Relaxed structures from a DFT study of Ti on Al's site next to Y on Al's site in AlN (P63mc)

They can include metastable forms and reference structures, such as a clean host or a free molecule. Learned potentials proposed many of the starting structures, and made any amorphous part.

A periodic cell (Al148N150TiY, charge +1), relaxed in DD-r2SCAN (23.6% exact exchange):
300
Lattice="15.468 0 0 -7.734 13.3956 0 0 0 14.8518" pbc="T T T"
Al 0 1.785 -0.001
Al -1.549 4.456 0
Al 1.547 4.455 0.001
Al -3.104 7.139 0.003
Al -0.003 7.14 0.003
Al 3.101 7.132 0
Al -4.65 9.827 0
Al -1.552 9.824 0.003
Al 1.542 9.822 0.015
Al -6.189 12.505 -0.001
Al -3.104 12.509 0.001
Al -0.008 12.517 0
N 0 1.785 1.889
N 3.091 1.786 1.887
N 6.185 1.789 1.888
N 9.28 1.789 1.889
N 12.377 1.788 1.885
N -1.547 4.455 1.886
N 1.546 4.456 1.888
N 4.641 4.463 1.888
N 7.733 4.466 1.89
N 10.826 4.465 1.889
N -3.103 7.14 1.886
N -0.002 7.142 1.909
N 3.103 7.133 1.886
N 6.188 7.144 1.889
N 9.279 7.144 1.889
N -4.65 9.83 1.886
N -1.551 9.824 1.909
N 4.656 9.832 1.886
N 7.736 9.827 1.885
N -6.189 12.505 1.889
N -3.103 12.509 1.888
N -0.006 12.518 1.886
N 3.108 12.514 1.886
N 6.191 12.506 1.89
N 1.544 9.823 1.957
Al 3.132 8.913 2.418
Al 1.55 11.653 2.418
Al 1.546 0.894 2.473
Al 4.637 0.899 2.471
Al 7.73 0.909 2.473
Al 10.832 0.908 2.468
Al 13.923 0.896 2.472
Al -0.001 3.567 2.473
Al 3.096 3.568 2.471
Al 6.188 3.574 2.472
Al 9.28 3.576 2.473
Al 12.371 3.571 2.47
Al -1.565 6.236 2.457
Al 1.556 6.236 2.457
Al 4.652 6.242 2.473
Al 10.82 6.248 2.476
Al 7.736 6.25 2.473
Al -3.117 8.924 2.457
Al -0.026 8.917 2.474
Al 6.202 8.928 2.468
Al 9.277 8.929 2.47
Al -4.646 11.612 2.473
Al -1.556 11.627 2.456
Al 4.651 11.617 2.469
Al 7.737 11.611 2.472
N -1.576 6.227 4.338
N 1.569 6.233 4.34
N -3.131 8.919 4.338
N 3.17 8.899 4.325
N -1.552 11.639 4.34
N 1.557 11.693 4.325
N 1.547 0.894 4.364
N 4.639 0.903 4.36
N 7.731 0.911 4.366
N 10.832 0.915 4.358
N 13.921 0.896 4.364
N -0.001 3.571 4.366
N 3.101 3.568 4.36
N 6.189 3.574 4.364
N 9.279 3.576 4.365
N 12.366 3.57 4.358
N 4.653 6.241 4.366
N 7.735 6.249 4.365
N 10.82 6.248 4.367
N -0.035 8.911 4.446
N 6.207 8.925 4.358
N 9.274 8.926 4.358
N -4.643 11.611 4.366
N 4.644 11.613 4.365
N 7.735 11.609 4.364
Ti 1.615 9.864 4.824
Al 3.092 1.786 4.949
Al -1.558 4.446 4.949
Al 1.554 4.443 4.948
Al 7.734 4.466 4.949
Al 10.825 4.465 4.95
Al -0.012 7.036 4.915
Al -3.103 7.14 4.943
Al 3.109 7.102 4.947
Al 9.278 7.144 4.95
Al -4.664 9.824 4.949
Al -1.648 9.869 4.915
Al -3.11 12.522 4.948
Al -0.03 12.539 4.947
Al 0.001 1.784 4.951
Al 6.18 1.796 4.95
Al 9.282 1.798 4.95
Al 12.38 1.796 4.95
Al 4.645 4.456 4.951
Al 6.197 7.141 4.95
Al 4.703 9.836 4.954
Al 7.744 9.825 4.95
Al -6.189 12.506 4.951
Al 6.2 12.511 4.951
Al 3.134 12.552 4.954
N 1.8 9.971 6.681
N 0 1.778 6.84
N 3.091 1.786 6.839
N 6.186 1.789 6.843
N 9.279 1.788 6.843
N 12.377 1.786 6.84
N -1.571 4.413 6.838
N 1.569 4.414 6.837
N 4.642 4.464 6.843
N 7.732 4.465 6.84
N 10.823 4.464 6.843
N -0.005 6.884 6.758
N -3.089 7.148 6.843
N 3.084 7.149 6.839
N 6.187 7.144 6.843
N 9.277 7.143 6.843
N -4.699 9.831 6.838
N 4.701 9.833 6.836
N 7.734 9.827 6.84
N -1.776 9.951 6.758
N -6.195 12.508 6.84
N -3.128 12.549 6.837
N -0.002 12.493 6.838
N 6.196 12.509 6.839
N 3.132 12.552 6.836
Al 1.546 0.894 7.426
Al 4.63 0.914 7.432
Al 7.731 0.903 7.43
Al 10.838 0.923 7.436
Al 13.923 0.896 7.427
Al -0.002 3.557 7.423
Al 3.106 3.554 7.432
Al 6.19 3.575 7.429
Al 9.276 3.576 7.427
Al 12.359 3.557 7.433
Al -1.575 6.175 7.427
Al 1.563 6.173 7.428
Al 4.646 6.245 7.43
Al 7.734 6.247 7.427
Al 10.823 6.249 7.427
Al -3.175 8.946 7.427
Y 0.001 8.932 7.382
Al 3.194 8.934 7.422
Al 6.217 8.926 7.436
Al 9.259 8.927 7.433
Al -4.655 11.617 7.423
Al 4.661 11.622 7.429
Al 7.736 11.612 7.427
Al -1.608 11.664 7.428
Al 1.599 11.696 7.422
N 1.547 0.894 9.317
N 4.64 0.897 9.322
N 7.733 0.887 9.319
N 10.825 0.894 9.323
N 13.919 0.894 9.317
N -0.001 3.572 9.317
N 3.095 3.571 9.322
N 6.187 3.573 9.318
N 9.278 3.572 9.317
N 12.369 3.57 9.322
N -1.545 6.25 9.322
N 1.541 6.251 9.322
N 4.634 6.255 9.319
N 7.731 6.25 9.317
N 10.828 6.252 9.318
N -3.095 8.934 9.322
N 3.084 8.938 9.307
N 6.186 8.929 9.323
N 9.275 8.929 9.322
N -4.642 11.61 9.317
N -1.551 11.606 9.322
N 1.548 11.599 9.307
N 4.638 11.61 9.319
N 7.732 11.609 9.317
N -0.001 8.931 9.561
Al 0 1.785 9.902
Al 3.091 1.786 9.907
Al 6.186 1.788 9.904
Al 9.278 1.789 9.905
Al 12.375 1.786 9.908
Al -1.55 4.458 9.908
Al 1.547 4.458 9.909
Al 4.64 4.465 9.904
Al 7.733 4.465 9.903
Al 10.824 4.466 9.904
Al -3.095 7.145 9.908
Al 3.088 7.145 9.909
Al 6.187 7.142 9.905
Al 9.279 7.143 9.904
Al -4.649 9.826 9.909
Al 4.645 9.826 9.91
Al 7.733 9.826 9.908
Al -6.189 12.504 9.902
Al -3.101 12.508 9.909
Al -0.003 12.499 9.909
Al 3.097 12.507 9.91
Al 6.19 12.505 9.903
Al -0.004 7.114 9.979
Al -1.575 9.837 9.979
Al 1.567 9.836 9.986
N -0.001 1.786 11.791
N 3.092 1.786 11.794
N 6.187 1.787 11.793
N 9.279 1.787 11.793
N 12.374 1.785 11.795
N -1.55 4.462 11.798
N 1.548 4.463 11.798
N 4.64 4.466 11.793
N 7.733 4.465 11.792
N 10.825 4.465 11.792
N -3.093 7.146 11.801
N 3.089 7.15 11.803
N 6.186 7.144 11.793
N 9.279 7.144 11.792
N -4.645 9.824 11.798
N 4.639 9.821 11.8
N 7.732 9.825 11.795
N -6.189 12.503 11.791
N -3.096 12.506 11.798
N 0.002 12.498 11.803
N 3.09 12.504 11.8
N 6.186 12.503 11.792
N -0.002 7.12 11.853
N -1.57 9.836 11.853
N 1.569 9.837 11.856
Al 1.545 0.893 12.376
Al 4.638 0.897 12.378
Al 7.733 0.897 12.376
Al 10.827 0.898 12.377
Al 13.922 0.894 12.377
Al -0.001 3.569 12.378
Al 3.095 3.57 12.377
Al 6.187 3.573 12.376
Al 9.279 3.574 12.377
Al 12.37 3.571 12.377
Al -1.557 6.24 12.402
Al 1.552 6.24 12.402
Al 4.642 6.25 12.376
Al 7.734 6.25 12.377
Al 10.823 6.25 12.377
Al -3.109 8.928 12.402
Al -0.003 8.93 12.376
Al 3.104 8.929 12.411
Al 6.191 8.928 12.377
Al 9.276 8.929 12.377
Al -4.644 11.611 12.378
Al -1.555 11.621 12.402
Al 1.55 11.621 12.412
Al 4.643 11.612 12.377
Al 7.734 11.611 12.377
N 1.546 0.893 14.266
N 4.639 0.896 14.267
N 7.733 0.898 14.265
N 10.827 0.897 14.266
N 13.921 0.894 14.266
N -0.001 3.57 14.267
N 3.095 3.572 14.267
N 6.187 3.573 14.265
N 9.279 3.573 14.266
N 12.371 3.572 14.266
N -1.553 6.247 14.288
N 1.55 6.247 14.288
N 4.644 6.249 14.265
N 10.823 6.25 14.265
N 7.733 6.251 14.266
N -3.101 8.929 14.288
N 0.001 8.932 14.289
N 3.096 8.93 14.305
N 6.189 8.929 14.266
N 9.278 8.929 14.266
N -4.644 11.611 14.267
N -1.55 11.616 14.289
N 1.547 11.613 14.305
N 4.643 11.612 14.267
N 7.734 11.611 14.266
Al 3.092 1.786 14.849
Al 6.185 1.79 14.849
Al 9.28 1.791 14.849
Al 12.376 1.788 14.847
Al 4.642 4.462 14.849
Al 10.825 4.465 14.85
Al 6.19 7.143 14.849
Al 9.278 7.144 14.85
Al 4.655 9.83 14.848
Al 7.736 9.825 14.847
Al 3.106 12.513 14.848
Al 6.192 12.506 14.85
Al 7.733 4.466 14.85

A periodic cell (Al148N150TiY, net moment 1 μB), relaxed in DD-r2SCAN (23.6% exact exchange):
300
Lattice="15.468 0 0 -7.734 13.3956 0 0 0 14.8518" pbc="T T T"
Al -0.001 1.784 0
Al 9.279 1.789 -0.001
Al 1.546 4.457 -0.001
Al 7.733 4.466 0
Al -0.002 7.142 0
Al 6.188 7.143 -0.001
Al -1.551 9.824 0
Al 1.541 9.821 0.039
Al -6.19 12.504 0
Al -3.102 12.507 -0.001
Al 6.188 12.504 0.002
N -0.002 1.783 1.89
N 3.089 1.784 1.886
N 6.182 1.79 1.886
N 9.278 1.789 1.89
N 12.376 1.787 1.884
N -1.549 4.451 1.88
N 1.545 4.452 1.884
N 4.64 4.46 1.886
N 7.732 4.465 1.89
N 10.825 4.464 1.888
N -3.104 7.139 1.88
N -0.004 7.133 1.896
N 3.103 7.125 1.876
N 6.187 7.142 1.89
N 9.278 7.144 1.888
N -4.655 9.83 1.88
N -1.56 9.827 1.896
N 4.657 9.83 1.881
N 7.735 9.826 1.884
N -6.192 12.504 1.89
N -3.106 12.509 1.884
N -0.013 12.521 1.875
N 3.106 12.515 1.881
N 6.187 12.503 1.892
N 1.541 9.821 1.987
Al 3.14 8.901 2.448
Al 1.544 11.666 2.448
Al 1.544 0.893 2.474
Al 4.636 0.898 2.472
Al 7.727 0.907 2.477
Al 10.83 0.905 2.473
Al 13.919 0.893 2.474
Al -0.003 3.567 2.473
Al 3.094 3.567 2.472
Al 6.186 3.572 2.475
Al 9.279 3.574 2.476
Al 12.37 3.569 2.471
Al -1.565 6.234 2.455
Al 1.555 6.237 2.457
Al 4.648 6.24 2.477
Al 10.821 6.249 2.476
Al 7.734 6.25 2.476
Al -3.119 8.925 2.455
Al -0.045 8.905 2.505
Al 6.198 8.928 2.473
Al 9.276 8.93 2.471
Al -4.647 11.611 2.473
Al -1.555 11.625 2.457
Al 4.641 11.611 2.476
Al 7.732 11.609 2.474
N -1.588 6.208 4.332
N 1.568 6.226 4.337
N 3.229 8.837 4.323
N -3.153 8.918 4.332
N -1.559 11.642 4.337
N 1.533 11.775 4.323
N 1.544 0.892 4.364
N 4.635 0.903 4.36
N 7.719 0.927 4.368
N 10.836 0.926 4.359
N 13.918 0.892 4.366
N -0.003 3.566 4.365
N 3.099 3.564 4.36
N 6.189 3.574 4.365
N 9.278 3.578 4.365
N 12.365 3.567 4.358
N 4.661 6.222 4.368
N 7.737 6.248 4.365
N 10.818 6.247 4.366
N -0.121 8.862 4.415
N 6.219 8.922 4.359
N 9.271 8.926 4.358
N -4.648 11.611 4.365
N 4.632 11.606 4.37
N 7.731 11.609 4.366
Ti 1.632 9.873 4.766
Al -1.561 4.442 4.95
Al 1.552 4.445 4.948
Al 7.733 4.466 4.95
Al 10.825 4.464 4.949
Al -0.025 7.038 4.901
Al -3.101 7.141 4.937
Al 9.278 7.144 4.949
Al -4.668 9.824 4.95
Al -1.652 9.857 4.901
Al -3.11 12.519 4.948
Al -0.002 1.781 4.952
Al 3.089 1.785 4.95
Al 6.176 1.799 4.954
Al 9.279 1.796 4.95
Al 12.378 1.795 4.953
Al 4.645 4.45 4.954
Al 3.117 7.096 4.955
Al 6.194 7.139 4.95
Al 4.694 9.815 4.958
Al 7.743 9.823 4.953
Al -6.193 12.505 4.952
Al -0.032 12.548 4.955
Al 6.188 12.504 4.953
Al 3.112 12.555 4.958
N 0.004 6.861 6.749
N -1.791 9.97 6.749
N 0 1.777 6.841
N 3.09 1.785 6.841
N 6.185 1.792 6.847
N 9.279 1.793 6.845
N 12.379 1.792 6.843
N -1.571 4.411 6.839
N 1.572 4.407 6.838
N 4.644 4.461 6.847
N 7.733 4.466 6.842
N 10.825 4.466 6.843
N 6.192 7.141 6.845
N 9.279 7.143 6.843
N -3.085 7.15 6.839
N -4.701 9.831 6.839
N 4.722 9.83 6.842
N 7.741 9.826 6.843
N 1.832 9.989 6.771
N -6.196 12.508 6.841
N 6.196 12.508 6.842
N -3.132 12.555 6.838
N 3.139 12.571 6.842
N 3.092 7.142 6.851
N -0.003 12.503 6.85
Y 0.024 8.945 7.291
Al 1.545 0.893 7.426
Al 4.63 0.916 7.433
Al 7.732 0.902 7.432
Al 10.839 0.927 7.438
Al 13.921 0.894 7.426
Al 0 3.558 7.422
Al 3.107 3.553 7.433
Al 6.191 3.575 7.431
Al 9.277 3.578 7.428
Al 12.361 3.559 7.434
Al -1.566 6.179 7.421
Al 1.569 6.173 7.425
Al 4.647 6.247 7.432
Al 7.736 6.247 7.428
Al 10.828 6.253 7.424
Al 6.221 8.925 7.438
Al 9.262 8.927 7.434
Al -3.166 8.951 7.421
Al 3.189 8.952 7.426
Al -4.654 11.618 7.422
Al 4.653 11.618 7.424
Al 7.734 11.61 7.426
Al -1.604 11.669 7.425
Al 1.613 11.683 7.426
N 1.547 0.894 9.318
N 4.64 0.899 9.324
N 7.734 0.895 9.323
N 10.829 0.902 9.328
N 13.92 0.894 9.319
N 0 3.572 9.317
N 3.097 3.57 9.324
N 6.189 3.574 9.321
N 9.28 3.575 9.318
N 12.371 3.572 9.324
N -1.544 6.249 9.318
N 1.547 6.247 9.322
N 4.642 6.251 9.323
N 7.736 6.25 9.318
N 10.83 6.254 9.316
N -3.095 8.935 9.318
N 3.105 8.933 9.324
N 6.195 8.928 9.328
N 9.278 8.929 9.324
N -4.642 11.611 9.317
N -1.551 11.613 9.322
N 1.553 11.619 9.324
N 4.641 11.611 9.321
N 7.734 11.609 9.319
N 0.005 8.934 9.507
Al 0 1.786 9.901
Al 3.092 1.786 9.907
Al 6.187 1.789 9.905
Al 9.28 1.791 9.906
Al 12.377 1.789 9.909
Al -1.547 4.462 9.905
Al 1.548 4.46 9.906
Al 4.642 4.465 9.905
Al 7.735 4.467 9.904
Al 10.826 4.468 9.903
Al -3.09 7.147 9.901
Al 3.093 7.147 9.906
Al 6.19 7.143 9.906
Al 9.282 7.143 9.903
Al -4.644 9.826 9.905
Al 4.649 9.825 9.912
Al 7.737 9.826 9.909
Al -6.189 12.504 9.901
Al -3.098 12.508 9.906
Al 0.001 12.503 9.906
Al 3.099 12.511 9.912
Al 6.189 12.504 9.901
Al 0.001 7.129 9.952
Al -1.56 9.834 9.952
Al 1.569 9.837 9.951
N -0.001 1.785 11.791
N 3.091 1.786 11.795
N 6.186 1.788 11.794
N 9.28 1.789 11.794
N 12.376 1.787 11.796
N -1.548 4.463 11.795
N 1.548 4.462 11.796
N 4.641 4.465 11.794
N 7.734 4.466 11.794
N 10.826 4.466 11.792
N -3.092 7.146 11.796
N 0 7.126 11.835
N 3.092 7.148 11.804
N 6.189 7.143 11.794
N 9.28 7.144 11.792
N -4.644 9.825 11.795
N -1.563 9.834 11.835
N 1.568 9.836 11.835
N 4.643 9.823 11.804
N 7.734 9.826 11.796
N -6.189 12.504 11.791
N -3.096 12.507 11.796
N 0.001 12.501 11.804
N 3.094 12.506 11.804
N 6.188 12.504 11.792
Al 1.545 0.893 12.377
Al 4.639 0.896 12.377
Al 7.733 0.897 12.376
Al 10.827 0.898 12.378
Al 13.922 0.893 12.377
Al -0.001 3.57 12.376
Al 3.095 3.571 12.377
Al 6.188 3.573 12.377
Al 9.28 3.574 12.378
Al 12.372 3.572 12.376
Al -1.552 6.245 12.391
Al 1.551 6.244 12.392
Al 4.643 6.25 12.376
Al 7.735 6.251 12.378
Al 10.826 6.252 12.375
Al -3.102 8.93 12.391
Al 0.004 8.933 12.371
Al 3.099 8.932 12.403
Al 6.191 8.929 12.378
Al 9.279 8.93 12.376
Al -4.643 11.612 12.376
Al -1.552 11.618 12.392
Al 1.55 11.615 12.403
Al 4.643 11.612 12.379
Al 7.734 11.612 12.377
N 1.545 0.893 14.266
N 4.639 0.896 14.265
N 7.733 0.899 14.263
N 10.826 0.897 14.266
N 13.92 0.893 14.267
N -0.001 3.569 14.264
N 3.094 3.571 14.265
N 6.188 3.573 14.266
N 9.279 3.574 14.267
N 12.371 3.572 14.264
N -1.552 6.248 14.278
N 1.548 6.245 14.278
N 4.644 6.248 14.263
N 10.823 6.25 14.263
N 7.733 6.25 14.267
N -3.1 8.929 14.278
N 0.004 8.934 14.284
N 3.091 8.932 14.3
N 6.189 8.928 14.266
N 9.278 8.929 14.264
N -4.645 11.612 14.264
N -1.552 11.615 14.278
N 1.546 11.608 14.3
N 4.643 11.612 14.266
N 7.732 11.611 14.267
Al 3.091 1.786 14.85
Al 6.185 1.789 14.849
Al 12.374 1.787 14.848
Al -1.549 4.458 14.848
Al 4.641 4.463 14.849
Al -3.102 7.141 14.849
Al 3.099 7.133 14.848
Al -4.649 9.827 14.848
Al 4.65 9.828 14.849
Al 7.734 9.824 14.848
Al -0.008 12.514 14.848
Al 3.102 12.51 14.849
Al 10.825 4.465 14.85
Al 9.279 7.144 14.85

A periodic cell (Al148N150TiY, charge -1, net moment 2 μB), relaxed in DD-r2SCAN (23.6% exact exchange):
300
Lattice="15.468 0 0 -7.734 13.3956 0 0 0 14.8518" pbc="T T T"
Al -0.002 1.785 0.001
Al 9.279 1.786 0.001
Al 7.732 4.465 0.002
Al 10.825 4.465 -0.001
Al -0.002 7.145 0.001
Al 6.185 7.144 0.001
Al 9.278 7.144 -0.001
Al -1.548 9.823 0.001
Al -6.19 12.503 0.001
Al 6.185 12.503 0.003
Al 1.54 9.82 0.053
N -0.002 1.783 1.89
N 3.089 1.785 1.886
N 6.181 1.79 1.884
N 9.278 1.787 1.89
N 12.376 1.786 1.882
N -1.551 4.448 1.876
N 1.544 4.453 1.883
N 4.64 4.46 1.884
N 7.732 4.465 1.891
N 10.824 4.463 1.888
N -3.106 7.138 1.878
N -0.008 7.129 1.891
N 3.1 7.121 1.863
N 6.186 7.143 1.89
N 9.276 7.143 1.888
N -4.658 9.83 1.876
N -1.565 9.826 1.891
N 4.659 9.833 1.868
N 7.734 9.827 1.882
N -6.192 12.504 1.89
N -3.106 12.508 1.883
N -0.018 12.522 1.863
N 3.11 12.515 1.868
N 6.187 12.504 1.892
N 1.536 9.818 1.992
Al 1.545 0.893 2.474
Al 4.637 0.896 2.472
Al 7.727 0.9 2.481
Al 10.83 0.897 2.478
Al 13.918 0.892 2.476
Al -0.003 3.568 2.473
Al 3.094 3.569 2.472
Al 6.184 3.572 2.476
Al 9.278 3.571 2.478
Al 12.37 3.566 2.472
Al -1.565 6.232 2.456
Al 1.556 6.244 2.457
Al 4.642 6.243 2.481
Al 10.82 6.248 2.477
Al 7.731 6.251 2.478
Al -3.121 8.926 2.456
Al -0.053 8.901 2.535
Al 3.144 8.898 2.473
Al 6.191 8.932 2.478
Al 9.273 8.931 2.471
Al -4.646 11.611 2.473
Al -1.549 11.622 2.457
Al 4.635 11.608 2.479
Al 7.731 11.609 2.476
Al 1.543 11.67 2.473
N -1.604 6.184 4.329
N 1.569 6.226 4.336
N 3.309 8.808 4.305
N -3.181 8.916 4.329
N -1.558 11.643 4.336
N 1.547 11.859 4.305
N 1.545 0.893 4.365
N 4.633 0.904 4.36
N 7.71 0.939 4.368
N 10.847 0.938 4.361
N 13.922 0.894 4.367
N -0.002 3.565 4.366
N 3.099 3.562 4.36
N 6.187 3.573 4.365
N 9.277 3.578 4.366
N 12.363 3.564 4.358
N 4.667 6.209 4.368
N 7.736 6.247 4.366
N 10.814 6.245 4.366
N -0.224 8.802 4.423
N 6.235 8.926 4.361
N 9.267 8.926 4.358
N -4.648 11.613 4.366
N 4.639 11.61 4.371
N 7.734 11.612 4.367
Ti 1.576 9.841 4.67
Al 9.28 1.79 4.947
Al 1.554 4.449 4.949
Al 7.732 4.465 4.949
Al 10.825 4.462 4.948
Al -0.04 7.016 4.901
Al -3.102 7.141 4.934
Al 6.189 7.144 4.947
Al 9.276 7.145 4.948
Al -1.679 9.854 4.901
Al -3.105 12.519 4.949
Al 0 1.781 4.953
Al 3.09 1.785 4.951
Al 6.175 1.8 4.955
Al 12.38 1.795 4.955
Al -1.565 4.433 4.952
Al 4.645 4.449 4.955
Al 3.126 7.113 4.952
Al -4.678 9.826 4.952
Al 4.69 9.809 4.962
Al 7.743 9.825 4.955
Al -6.192 12.507 4.953
Al -0.012 12.548 4.952
Al 6.185 12.502 4.954
Al 3.105 12.554 4.962
N 0.005 6.828 6.749
N -1.819 9.987 6.749
N 0 1.776 6.842
N 3.09 1.785 6.842
N 6.183 1.795 6.85
N 9.28 1.795 6.845
N 12.381 1.793 6.846
N -1.575 4.403 6.842
N 1.576 4.4 6.839
N 4.645 4.458 6.85
N 7.734 4.466 6.842
N 10.825 4.466 6.844
N 6.194 7.14 6.845
N 9.279 7.143 6.844
N -3.085 7.15 6.838
N -4.709 9.832 6.842
N 4.728 9.831 6.849
N 7.742 9.827 6.846
N 1.826 9.986 6.827
N -6.196 12.509 6.842
N 6.197 12.509 6.844
N -3.136 12.562 6.839
N 3.143 12.576 6.849
N 3.095 7.135 6.852
N -0.008 12.51 6.852
Y 0.024 8.945 7.209
Al 1.546 0.893 7.426
Al 4.63 0.918 7.434
Al 7.733 0.9 7.43
Al 10.838 0.924 7.437
Al 13.921 0.893 7.426
Al 0.001 3.559 7.421
Al 3.109 3.552 7.434
Al 6.192 3.576 7.432
Al 9.277 3.577 7.426
Al 12.36 3.557 7.436
Al -1.565 6.175 7.421
Al 1.574 6.171 7.422
Al 4.645 6.248 7.43
Al 7.736 6.247 7.426
Al 10.829 6.253 7.421
Al 6.219 8.926 7.437
Al 9.259 8.927 7.436
Al -3.169 8.954 7.421
Al 3.177 8.957 7.416
Al -4.652 11.618 7.421
Al 4.647 11.614 7.423
Al 7.733 11.611 7.426
Al -1.603 11.675 7.422
Al 1.61 11.67 7.416
N 1.548 0.894 9.319
N 4.639 0.901 9.326
N 7.733 0.901 9.323
N 10.83 0.908 9.33
N 13.921 0.895 9.32
N 0.001 3.571 9.317
N 3.098 3.568 9.326
N 6.19 3.575 9.322
N 9.28 3.577 9.318
N 12.37 3.573 9.327
N -1.548 6.245 9.318
N 1.55 6.243 9.321
N 4.646 6.248 9.323
N 7.737 6.25 9.318
N 10.829 6.253 9.315
N -3.1 8.934 9.318
N 3.118 8.926 9.329
N 6.2 8.927 9.33
N 9.279 8.928 9.327
N -4.642 11.612 9.317
N -1.553 11.618 9.321
N 1.554 11.634 9.329
N 4.643 11.612 9.323
N 7.735 11.61 9.32
N 0.001 8.932 9.464
Al 0 1.786 9.9
Al 3.092 1.786 9.908
Al 6.188 1.789 9.904
Al 9.28 1.791 9.904
Al 12.377 1.789 9.908
Al -1.546 4.463 9.904
Al 1.549 4.461 9.905
Al 4.643 4.465 9.904
Al 7.735 4.467 9.904
Al 10.826 4.468 9.902
Al -3.09 7.148 9.898
Al 0.003 7.138 9.93
Al 3.096 7.148 9.902
Al 6.19 7.143 9.904
Al 9.282 7.143 9.902
Al -4.643 9.827 9.904
Al -1.552 9.83 9.93
Al 1.566 9.836 9.908
Al 4.649 9.824 9.907
Al 7.737 9.826 9.908
Al -6.188 12.504 9.9
Al -3.097 12.508 9.905
Al 0.003 12.504 9.902
Al 3.097 12.512 9.907
Al 6.188 12.504 9.9
N 0 1.785 11.791
N 3.091 1.786 11.796
N 6.186 1.789 11.794
N 9.28 1.791 11.793
N 12.377 1.787 11.796
N -1.548 4.463 11.795
N 1.548 4.461 11.794
N 4.641 4.464 11.794
N 7.734 4.466 11.794
N 10.826 4.467 11.792
N -3.093 7.145 11.793
N 0 7.129 11.82
N 3.093 7.145 11.801
N 6.19 7.143 11.793
N 9.28 7.143 11.792
N -4.644 9.825 11.795
N -1.561 9.832 11.82
N 1.564 9.835 11.809
N 4.646 9.824 11.801
N 7.735 9.826 11.796
N -6.189 12.504 11.791
N -3.098 12.507 11.794
N 0 12.503 11.801
N 3.096 12.508 11.801
N 6.19 12.505 11.79
Al 1.545 0.893 12.377
Al 4.64 0.895 12.377
Al 7.734 0.895 12.374
Al 10.827 0.897 12.376
Al 13.922 0.893 12.377
Al 0 3.57 12.375
Al 3.094 3.572 12.377
Al 6.188 3.573 12.377
Al 9.28 3.574 12.379
Al 12.372 3.572 12.375
Al -1.549 6.248 12.384
Al 1.549 6.246 12.384
Al 4.641 6.252 12.374
Al 7.734 6.251 12.379
Al 10.827 6.252 12.375
Al -3.098 8.932 12.384
Al 0.008 8.936 12.362
Al 3.094 8.935 12.39
Al 6.189 8.929 12.376
Al 9.279 8.93 12.375
Al -4.643 11.612 12.375
Al -1.551 11.615 12.384
Al 1.55 11.609 12.39
Al 4.643 11.612 12.374
Al 7.733 11.612 12.377
N 1.545 0.893 14.266
N 4.639 0.895 14.265
N 7.733 0.899 14.26
N 10.825 0.898 14.262
N 13.921 0.892 14.266
N -0.001 3.568 14.262
N 3.094 3.571 14.265
N 6.187 3.573 14.265
N 9.278 3.573 14.268
N 12.37 3.572 14.263
N -1.552 6.248 14.272
N 1.545 6.245 14.27
N 4.644 6.249 14.26
N 10.822 6.249 14.263
N 7.733 6.25 14.268
N -3.1 8.929 14.272
N 0.004 8.934 14.275
N 3.087 8.934 14.288
N 6.189 8.927 14.262
N 9.277 8.928 14.263
N -4.645 11.612 14.262
N -1.554 11.613 14.27
N 1.546 11.604 14.288
N 4.645 11.613 14.258
N 7.733 11.611 14.266
Al 6.186 1.787 14.85
Al 12.373 1.785 14.849
Al -1.549 4.459 14.846
Al 1.545 4.46 14.85
Al 4.64 4.465 14.85
Al -3.1 7.142 14.847
Al 3.096 7.138 14.843
Al -4.648 9.826 14.846
Al 4.645 9.828 14.846
Al 7.732 9.824 14.849
Al -3.1 12.505 14.85
Al -0.006 12.509 14.843
Al 3.099 12.506 14.846
Al 3.092 1.786 14.85
